Simulation summary

the aqueous [TiF$_2$(H$_2$O)$_4$]²⁺/⁺ couple was studied in r2SCAN-D4/SMD//B3LYP-D4 with no outer waters and a literature proton hydration energy (remark: the same calculation in ωB97M-V/SMD missed its lab check; the method's mean absolute error on like measurements is 0.26 V), where its E⁰ vs. standard hydrogen electrode equals 0.46 V. Within LAK on r2SCAN geometries, an O atom (bonded to 2 In and 1 Ga; 3.20 Å from the defect) at interstitial H (charge -1; as H on metal; nearest metals In at 1.9 Å, In at 2.0 Å, In at 2.3 Å, Ga at 3.2 Å and In at 3.3 Å) in In-Ga-O in the amorphous phase (In:Ga at. ratio 2:1) (remark: such values missed their lab check; a learned potential made the glass; usually not the lowest form at this charge) is found to have a C_Q (e²qQ/h) of ¹⁷O of 5.27 MHz. Migration of the antimony interstitial in zirconium carbide ZrC in No. 225 was studied in RPBE on r2SCAN geometries (remark: not checked against measurements), where its 3D migration barrier equals 4.45 eV, its solution energy at the highest saddle point, relative to bulk Sb equals 12.47 eV, its E$_{int}$ − E$_{min}$, with E$_{int}$ for the true interstitial and E$_{min}$ for the lowest-energy form, on a host site equals 3.02 eV and its migration barrier for purely interstitial diffusion, without occupying a host lattice site equals 1.44 eV. A Br atom (bonded to 2 Zn of the surface; accepting an H bond from O) of reacted HBr (split into Br (on Zn) and H (on O)) on fluorinated wurtzite ZnO(10-10) slab, 11.9 F per nm² (coverage 0.75 per nm²) was studied in r2SCAN+rVV10 (remark: the surface is metastable, as it has a lower form; other products may be lower), where its shortest Br–Zn_surf bond distance equals 2.38 Å, its longest Br–Zn bond length to the surface equals 2.67 Å, its H···acceptor distance of the hydrogen bond accepted from O equals 2.56 Å and its height above the topmost non-hydrogen atom of the adsorbate-free surface equals 0.0 Å. Within r2SCAN+rVV10, initially bare GaN(10-10), after replacing 2 N by 3 O at 1.0 places per nm² (0.99 nm² cell) (remark: from a provisional projection) is found to have an ICOHP_avg,before of retained Ga–N back bonds for surface Ga that ends up bonded to 2 added O of -5.74 eV and a mean ICOHP per intact Ga–N back bond in the modified surface, surface Ga carrying 2 added O of -5.31 eV. Within HSE06 on r2SCAN geometries, an O atom (bonded to 1 In and 2 Ga at 1.86 to 2.17 Å) in amorphous In-Ga-Zn oxide (In:Ga:Zn = 5:1:3) (defect-free, quenched sample 6) (remark: such values missed their lab check; a learned potential made the glass) is found to have a C_Q (e²qQ/h) of ¹⁷O of 6.45 MHz. A Zn atom (neighbours O at 1.91, 1.96 and 2.11 Å; H at 1.56 Å; nearest metal Ga at 2.88 Å; 1.56 Å from the defect) at an O vacancy holding one H (charge -1; as H on metal; the missing O was bonded to 1 In, 1 Ga and 1 Zn; nearest metals Ga at 1.6 Å, In at 1.9 Å, Zn at 1.9 Å, Ga at 3.2 Å and In at 3.5 Å) in amorphous InGaZnO$_4$ quenched at 3 K/ps was studied in r2SCAN (remark: such values missed their lab check; a learned potential made the glass; metals trap two of the electrons, and in HSE06 such forms are almost never as stable as charge +1; includes a lasting rearrangement of the glass; the sign means little, as η is near 1), where its electric quadrupole interaction constant C_Q(⁶⁷Zn) equals -30.1 MHz and its η (EFG) equals 0.96. Within r2SCAN on HSE06 geometries, the point defect $\mathrm{Os_{Si}}$ in α-quartz SiO$_2$ in No. 154 (charge -1, spin 3/2, about C2 symmetry, nucleus: O with 1 Si at 1.60 Å and 1 Os at 1.93 Å, 1.93 Å from the atom with the most spin, mean of 2 alike) is found to have an oxygen-17 quadrupole coupling constant (QCC) of -3.73 MHz and an integrated spin magnetization in the atom's Voronoi volume of 0.188 electrons. Within ωB97M-V//ωB97X-D3(BJ), the gas-phase dissociative ionization e⁻ + La(vinyl)3 → La(vinyl)2⁺ + C2H3 + 2 e⁻ (remark: not checked against measurements) is found to have a thermochemical onset at 0 K of 8.17 eV. An ordered monolayer of the phosphonic acid C6H7O3P (R-PO(OH)2 → RPO3* + H2, R = phenyl) on bare Ni(111) (3.85 molecules per nm², 2 per cell) was studied in rev-vdW-DF2 (remark: this kind of calculation missed its lab check), where its film thickness from the topmost atom of the uncoated substrate to the topmost atom of the monolayer, ignoring hydrogen equals 6.8 Å. Within RPBE, a lone W adatom on the Pt-alloyed Mo(110) surface, with Pt in 25% of top-layer sites (remark: the same calculation in r2SCAN+rVV10 missed its lab check on metal adatoms; the added element's arrangement is assumed) is found to have an energy of adsorption from the free atom (negative for stable adsorption) of -6.219 eV. $\mathrm{P_{Si}}$-$\mathrm{O_{i}}$ in β-Si$_3$N$_4$ in No. 176 (net spin 1 μB at charge -2 and 0 μB at charge -3, in a metastable form at charge -2) was studied in HISS (remark: it has rearranged away from the named sites; one charge is never the lowest (negative U); this method missed its lab check), where its trap level E$_t$ − E$_v$ (-2/-3) equals 3.77 eV and its trap depth E$_c$ − E$_t$ (-2/-3) equals 2.85 eV.